Benchmark for T-La2CuO4 (I4/mmm)

Lattice constant a
- calculated, DFT-LDA: 3.924 Å
- calculated, DFT (PBE): 3.814 Å
- calculated, DFT (PBEsol): 3.758 Å
- calculated, r2SCAN meta-GGA: 3.78 Å
- lab: 3.814 Å (tetragonal, tetragonal approximation of orthorhombic structure)
- lab: 3.77 Å (K2NiF4 type)
- lab: 3.81 Å (tetragonal)
- lab: 3.778 Å (tetragonal K2NiF4 type)

Néel temperature
- calculated, r2SCAN linear response, Monte Carlo: 256 K
- calculated, r2SCAN meta-GGA: 256 K
- lab: 325 K (K2NiF4 type)

Lattice constant c
- calculated, DFT (PBEsol): 13.05 Å
- calculated, DFT-LDA: 12.41 Å
- calculated, r2SCAN meta-GGA: 13.17 Å
- calculated, DFT (PBE): 13.17 Å
- lab: 13.19 Å (K2NiF4 type, oxygen excess delta, non-superconducting)
- lab: 13.15 Å (tetragonal, tetragonal approximation of orthorhombic structure)
- lab: 13.25 Å (K2NiF4 type)